Computed values

Compound  Space group  System  Functional  Result  measured
hexagonal GaInO3  -  under an applied pressure of 3 GPa  PBE  calculated minimum direct band gap 1.852 eV  GaInO3 (β-Ga2O3 type, C2/m) at ambient pressure: band gap 3.3 eV (approximate)
orthorhombic RuPbO4  Cmmm  -  AM05  calculated electronic band gap 0.00 eV  -